Compound; Case; Functional; Remark; Result
O₂Si-back-bonded Si dangling bond near the SiO₂/Si(111) interface; 1.4 Å into the amorphous SiO2 from interface 1, total charge 0, reaction: Si• + H2 → Si-H + H; r2SCAN+rVV10; "one path at one site in one model; the released atom ends up bonded, not free; an end point may not be fully relaxed; the same calculation in HSE06 missed its lab check"; "IS energy referenced to the separated reactants, neutral dangling bond and gas-phase H₂ -0.03 eV; reaction energy from isolated reactants to isolated products 0.81 eV"
carbon dangling bond back-bonded to three silicon atoms near the interface of SiO₂ on the polar basal faces of 4H-SiC (model #3); 0.7 Å into the 4H-SiC from interface 2, the C face, (000-1), of 4H-SiC against SiO2, total charge 0, reaction: C• + H2 → C-H + H; HISS; "one path at one site in one model; the same calculation in HSE06 missed its lab check"; "IS energy referenced to the separated reactants, neutral dangling bond and gas-phase H₂ 0.10 eV; E_TS − E(DB⁰) − E(H₂, gas) 0.49 eV; relative energy of the final state (zero: separated neutral dangling bond and H₂ gas molecule) 0.15 eV; reaction energy from isolated reactants to isolated products 0.02 eV"
threefold-coordinated Si with a dangling bond and three Si neighbours near the interface of SiO₂ with Si₀.₇₅Ge₀.₂₅(001) pseudomorphically strained to Si; 0.8 Å into the Si0.75Ge0.25 from interface 2, total charge 0, reaction: Si• + H2 → Si-H + H; HSE06; "one path at one site in one model; the released atom ends up bonded, not free; an end point may not be fully relaxed; this method missed its lab check"; "IS energy referenced to the separated reactants, neutral dangling bond and gas-phase H₂ 0.30 eV; E_TS − E(DB⁰) − E(H₂, gas) 1.39 eV; reaction energy from isolated reactants to isolated products 1.17 eV"
germanium dangling bond with three oxygen neighbors close to the interface of nitrided GeO₂ with Ge(001); 5.1 Å into the amorphous GeO2 from interface 1, total charge 0, reaction: Ge• + H2 → Ge-H + H; RPBE; "one path at one site in one model; not checked against measurements"; "IS energy referenced to the separated reactants, neutral dangling bond and gas-phase H₂ 0.36 eV; reaction energy from isolated reactants to isolated products 1.31 eV"